| Crystal | Case | Method | Remark | Result |
|---|---|---|---|---|
| an Al vacancy near the interface of SiO2 on the polar faces of Al0.25Ga0.75N | 3.1 Å into the Al0.25Ga0.75N from interface 1, the metal face, (0001), of Al0.25Ga0.75N against SiO2, at a site bonded to 4 N | HISS | one site in one model; includes a wider rearrangement of the stack; not converged with the cell's size; the same calculation in HSE06 missed its lab check | U_eff = E(q+1) + E(q−1) − 2E(q) at q = -2 0.18 eV |
| Si vacancy near the SiO₂/relaxed Si₀.₅Ge₀.₅(001) interface | 1.8 Å into the Si0.5Ge0.5 from interface 2, at a site bonded to 1 Ge + 1 O + 2 Si | hybrid DFT (HSE06) | one site in one model; the defect moves or rebonds away from this site; includes a wider rearrangement of the stack; not converged with the cell's size; this method missed its lab check | U_eff = E(q+1) + E(q−1) − 2E(q) at q = +1 0.34 eV; U_eff = E(q+1) + E(q−1) − 2E(q) at q = 0 0.22 eV |
| Zn_i near the amorphous SiO₂/amorphous InGaZnO₄ interface, model 2 | z = 0.7 Å into a-SiO₂ (z = 0 at interface 1), nearest bonded atoms 4 O at q = +2 and 4 O at q = 0 | HISS | one site in one model; includes a wider rearrangement of the stack; the same calculation in HSE06 missed its lab check | U_eff = E(q+1) + E(q−1) − 2E(q) at q = +1 -1.24 eV |
| N_O near the a-HfO₂/a-InGa₃Zn₂O₈ interface | interface 1, depth 1.1 Å into a-HfO₂, 3 hafnium neighbors | HISS | one site in one model; includes a wider rearrangement of the stack; not converged with the cell's size; the same calculation in HSE06 missed its lab check | U_eff = E(q+1) + E(q−1) − 2E(q) at q = +4 0.93 eV; U_eff = E(q+1) + E(q−1) − 2E(q) at q = +3 -0.11 eV; U_eff = E(q+1) + E(q−1) − 2E(q) at q = +2 -0.32 eV; U_eff = E(q+1) + E(q−1) − 2E(q) at q = +1 -0.11 eV; U_eff = E(q+1) + E(q−1) − 2E(q) at q = 0 -0.11 eV |
| H_i close to the Ge(001)–SiO₂ boundary | depth of 5.6 Å in amorphous SiO₂ from interface 2, 1 O neighbor(s) in charge state +1, 1 Si neighbor(s) in charge state -1 | TASK | one site in one model; its depth differs with its charge; the same calculation in HSE06 missed its lab check | U_eff = E(q+1) + E(q−1) − 2E(q) at q = 0 -2.34 eV |
| vacancy on the Ga site near the interface of Si₃N₄ on both polar surfaces of Al₀.₂₅Ga₀.₇₅N | site 0.7 Å inside Al₀.₂₅Ga₀.₇₅N from interface 1, where the metal face (0001) of Al₀.₂₅Ga₀.₇₅N meets Si₃N₄, with 4 N nearest neighbours | hybrid DFT (HSE06) | one site in one model; includes a wider rearrangement of the stack; not converged with the cell's size; this method missed its lab check | U_eff = E(q+1) + E(q−1) − 2E(q) at q = +3 1.02 eV; U_eff = E(q+1) + E(q−1) − 2E(q) at q = +2 -0.37 eV |
| a Ge vacancy near the interface of SiO2 on relaxed Si0.25Ge0.75(001) | 6.1 Å into the Si0.25Ge0.75 from interface 2, at a site bonded to 3 Ge + 1 Si | DFT (r2SCAN) | one site in one model; not converged with the cell's size; the same calculation in HSE06 missed its lab check | U_eff = E(q+1) + E(q−1) − 2E(q) at q = +1 0.41 eV; U_eff = E(q+1) + E(q−1) − 2E(q) at q = 0 0.26 eV |
| interstitial H near the interface of Al2O3 on As-terminated GaAs(001) | 2.4 Å into the GaAs from interface 2, the lower As-terminated (001) face of GaAs against Al2O3, bonded to 1 As at charge +1, bonded to 1 Ga at charge -1 | HISS | one site in one model; its depth differs with its charge; the same calculation in HSE06 missed its lab check | U_eff = E(q+1) + E(q−1) − 2E(q) at q = 0 -2.37 eV |
| O at an interstitial site in amorphous In-Ga-Zn oxide (In:Ga:Zn = 4:2:3 at. ratio) | at a site where it rests at charge 0 as a peroxide ion, with O bonded to In at 2.14 Å, In at 2.25 Å, In at 2.34 Å, and O bonded to In at 2.15 Å | HSE06 (relaxed in HSE06) | a learned potential made the glass; not checked against measurements, and a related check on crystals missed; one site in one model; includes a lasting rearrangement of the glass | effective correlation energy U_eff -0.70 eV |
| oxygen interstitial near the interface between monoclinic HfO₂(001) and amorphous SiO₂ | 6.3 Å into the monoclinic HfO2 from interface 1, bonded to 3 Hf + 1 O at charge +2, bonded to 3 Hf at charge -2 | TASK | one site in one model; the defect moves or rebonds away from this site; its depth differs with its charge; the same calculation in HSE06 missed its lab check | U_eff = E(q+1) + E(q−1) − 2E(q) at q = -1 -0.53 eV |
| oxygen vacancy (V_O) close to the interface between amorphous La₂O₃ and amorphous SiO₂ | interface 1, depth 6.1 Å into a-La₂O₃, 4 lanthanum neighbors | hybrid DFT (HSE06) | one site in one model; a nearby site is lower; a lower state of another sort isn't counted; includes a wider rearrangement of the stack; not converged with the cell's size; a lower structure may be missing; this method missed its lab check | U_eff = E(q+1) + E(q−1) − 2E(q) at q = +1 0.67 eV |
| N_O near the Al₂O₃/GaN(0001) interface | 2.7 Å inside the a-Al₂O₃ layer, measured from interface 1 with the Ga-face (0001) of GaN, site bonded to 3 Al atoms | TASK | one site in one model; includes a wider rearrangement of the stack; not converged with the cell's size; the same calculation in HSE06 missed its lab check | U_eff = E(q+1) + E(q−1) − 2E(q) at q = 0 1.41 eV |
| Si vacancy near the HfSiO₄/Si(001) interface | 4-fold Si-coordinated site in Si, 4.6 Å away from interface 1, where the upper Si(001) face meets HfSiO₄ | TASK | one site in one model; a nearby site is lower; a lower state of another sort isn't counted; not converged with the cell's size; the same calculation in HSE06 missed its lab check | U_eff = E(q+1) + E(q−1) − 2E(q) at q = +1 0.18 eV; U_eff = E(q+1) + E(q−1) − 2E(q) at q = 0 0.82 eV; U_eff = E(q+1) + E(q−1) − 2E(q) at q = -1 0.31 eV |
| interstitial C near the SiO₂ interfaces with the +c and −c polar faces of 4H-SiC (interface model 3) | 5.4 Å into the 4H-SiC from interface 2 (4H-SiC C face (000-1) against SiO₂), q=+2 bonding 1 C + 2 Si, q=-2 bonding 4 Si | TASK | one site in one model; the defect moves or rebonds away from this site; its depth differs with its charge; the same calculation in HSE06 missed its lab check | U_eff = E(q+1) + E(q−1) − 2E(q) at q = -1 0.13 eV |
| O vacancy in the near-interface region of amorphous Al₂O₃ on a single WSe₂ layer | interface 2, depth 4.3 Å into a-Al₂O₃, 3 aluminum neighbors | HISS | one site in one model; includes a wider rearrangement of the stack; the defect moves or rebonds away from this site; not converged with the cell's size; a lower structure may be missing; the same calculation in HSE06 missed its lab check | U_eff = E(q+1) + E(q−1) − 2E(q) at q = +1 -1.89 eV |
| V_N near the SiO₂/GaN interface on the polar faces of GaN | 0.7 Å into the GaN from interface 2 (N-face (000-1) GaN against SiO₂), site bonded to 3 Ga + 1 Si | DFT (r2SCAN) | one site in one model; the defect moves or rebonds away from this site; includes a wider rearrangement of the stack; the same calculation in HSE06 missed its lab check | U_eff = E(q+1) + E(q−1) − 2E(q) at q = +2 -1.80 eV |